A surface F atom (bonded to Hf, and to In of the adsorbate; 0.1 Å above the adsorbate-free surface's top heavy atom; one of 2 alike) beside reacted InMe3 (split into C2H6In (on F) and CH3 (on Hf)) on fluorinated m-HfO₂(-111) slab with 18.3 F atoms per nm² of surface (surface coverage 0.76 nm⁻²) was studied in r²SCAN+rVV10 (remark: the surface is metastable, as it has a lower form; other products may be lower), where its bond length F-Hf equals 2.01 Å and its bond length F-In (to the adsorbate) equals 2.27 Å.